* cubic Sr2NiWO6 in Fm-3m: r2SCAN+U and HSE06 (remark: has imaginary modes) high-frequency relative permittivity 4.35, index of refraction (n) 2.09, n_max − n_min 0.000, reflectance in the transparent region below the gap 0.124, electronic part of the polarisability (αel) 15.5 Å³ per formula unit, max. polar LO freq. 787 1/cm
* Sr2SnF8 in C2/m: DFT (r2SCAN) shortest Sn–F bond length 1.94 Å, shortest Sr–F bond length 2.40 Å
* BiSe2 in C2/m, evaluated at temperature T = 300 K: r2SCAN+rVV10 median vg (heat carriers, lowest-κ direction) 1.0 km s⁻¹, median relaxation time of heat-carrying phonons along the lowest-κ direction 21 ps
* Mn3SiS2F6 in C2: r2SCAN+U and HSE06 static k value 9.5
* scheelite-type LaAsO4, mobile electrons: HSE06 + spin-orbit coupling Seebeck coefficient at 900 K and a carrier concentration of 1e+18 cm⁻³ -768 μV K⁻¹, Seebeck coefficient at 900 K and a carrier concentration of 1e+19 cm⁻³ -570 μV K⁻¹, Seebeck coefficient at 900 K and a carrier concentration of 1e+20 cm⁻³ -374 μV K⁻¹, Seebeck coefficient at 900 K and a carrier concentration of 1e+21 cm⁻³ -186 μV K⁻¹
* P4ON6 in Pnnm: DFT (r2SCAN) static k value 6.9
* chalcopyrite CuInTe2, p-type carriers: r2SCAN + spin-orbit coupling (remark: The undoped crystal's own electrons and holes change the coefficient by 10 μV/K or more up to 10¹⁸ per cm³ at 600 K and up to 10¹⁹ at 900 K, and the second set's often at heavier doping and lower temperature too. Those values, of which some even have their sign reversed, hang on the gap, and on giving electrons and holes the same relaxation time. r2SCAN usually makes a gap too narrow. HSE06 gives these bands a gap of 0.80 eV) (S²σ/τ)_max at T = 600 K subject to abs(S) ≥ 100 μV/K 16 ×10¹⁰ W/(m K² s), (S²σ/τ)_max at T = 900 K subject to abs(S) ≥ 100 μV/K 37 ×10¹⁰ W/(m K² s)
* PdPtF6 in R-3, at 300 K: DFT (r2SCAN) a-axis lattice thermal conductivity 8.1 W m⁻¹ K⁻¹, κL,b 8.1 W m⁻¹ K⁻¹, c-axis lattice thermal conductivity 12 W m⁻¹ K⁻¹